Nb2WTiO8 [Pm] | DFT-PBE | DOS near E_F (about ±0.4 eV): 0.492 states/eV per atom